{"compound": "AgGaSeTe", "space_group": "Cm, monoclinic", "method": "r²SCAN+rVV10", "theoretical band gap [eV]": 0.00}
{"compound": "Li2MnCoAs2", "space_group": "P-4m2, tetragonal", "system": "ε_[100] = +1.6%, uniaxial", "method": "DFT (PBE)", "remark": "doubtful", "theoretical band gap [eV]": 0.00}
{"compound": "SnGeN2", "space_group": "Ima2", "system": "-1% biaxial strain in the (001) plane", "method": "PBE0@PBE", "theoretical band gap [eV]": 1.88}
{"compound": "beta-trisilicon tetranitride", "system": "(10-10)-plane biaxial strain: -2.25%", "method": "HSE06@PBE", "theoretical band gap [eV]": 5.94, "measured": "unstrained Si3N4 (amorphous): band gap = 5.0 eV (approximate value)"}
{"compound": "Mg3HgSTe3", "space_group": "Pmm2, orthorhombic", "method": "PBE0+D3(BJ)-ATM", "theoretical band gap [eV]": 2.62}
{"compound": "InGa2Sb3", "space_group": "P63mc, hexagonal", "method": "hybrid DFT (HSE06)", "remark": "doubtful: the step to a band edge, which was taken from another method's bands, may not hold here", "theoretical band gap [eV]": 0.00}
{"compound": "Ge4S3Se5", "space_group": "C2, monoclinic", "system": "(001)-plane biaxial strain: -2%", "method": "DFT (r2SCAN)", "theoretical band gap [eV]": 2.08}
{"compound": "Y3GaAs4", "space_group": "P3m1, trigonal", "system": "8 GPa", "method": "HSE06@PBE", "remark": "doubtful: the step to a band edge, which was taken from another method's bands, may not hold here", "theoretical band gap [eV]": 0.67}